| Crystal | Space group | Functional | Remark | Result | measured |
|---|---|---|---|---|---|
| defect chalcopyrite zinc thiogallate | - | DFT (PBE) | - | density 3.65 g/cm³; decomposition energy (negative if stable) -27 meV/atom; cohesive energy (E_coh) 3.40 eV per atom | density = 3.8 g/cm³ (thiogallate) |
| Ba₂ZnPb | Fm3̄m, #225 | r2SCAN+rVV10 | - | density 6.25 g/cm³; decomposition energy (negative if stable) 92 meV/atom; cohesive energy (E_coh) 2.82 eV per atom; DOS at the Fermi level 0.08 per eV per atom | - |
| AuXeF₇ | P1, #1 | r2SCAN+D4 | - | average volume per atom 17 Å³/atom | - |
| Ag2RuO2(AsO4) | P-1 | DFT (r2SCAN) | - | formation energy -0.9 eV per atom | - |
| CuU₂AsN₂ | P6₃/mmc, #194 | DFT (r2SCAN) | the crystal is unstable | energy release (−ΔE) for reaction with water ice 1.80 eV per molecule | - |
| Hf₃Se₂S₄ | C2/m, #12 | hybrid DFT (HSE06) | - | computed electronic band gap 1.6 eV | - |
| MgTiH₄ | P4/mmm, #123 | DFT (r2SCAN) | - | formation energy -0.4 eV per atom | - |
| Ba₂BiO₃I | R3, #146 | r2SCANh | - | formation energy -2.1 eV per atom | - |